Simulation summary

Within r2SCAN+rVV10 on a learned potential's paths, Cd migration by the vacancy mechanism in Hg2CdS3 (space group Cc) (charge: 2, path: the easiest that leads in all three directions) is found to have an energy barrier to migration in three dimensions using only the diffusing ion's own sites of 1.53 eV.